| Crystal | Space group | Theory | Average DOS within approximately ±0.2 eV of the Fermi level [states/eV per atom] |
|---|---|---|---|
| CuAgTa | P4/nmm | PBEsol+SOC | 0.416 |
| Ti3CoIr2Si3 | P3m1 | vdW-DF | 0.689 |